DFT results

V_O–N complex (2 N in place of 2 O next to the vacancy) near the a-SiO2/a-InGaZnO4 interface in model 2, 0.5 Å deep in a-InGaZnO4, measured from interface 2 by TASK (remark: one site in one model; the glass itself may hold the carrier; involves a charge at which two N have bonded as N2 or its anion; the defect moves or rebonds away from this site; an unsure charge correction; the same calculation in HSE06 missed its lab check) -> transition level above valence band of amorphous InGaZnO4 (+6/+5) 0.78 eV